Compound & Case & Functional & Remark & Second-order elastic constant C11 [GPa] & Second-order elastic constant C12 [GPa] & Second-order elastic constant C13 [GPa] & Second-order elastic constant C33 [GPa] & Second-order elastic constant C44 [GPa] \\
\hline
Ge-doped wurtzite AlN with Ge on 6.25% of cation sites and charge-compensating vacancies on 2.08% of cation sites & fully relaxed, single Al$_{44}$Ge$_3$N$_{48}$ SQS, single domain & HSE06 hybrid DFT & not checked against measurements & 387 & 134 & 106 & 363 & 118 \\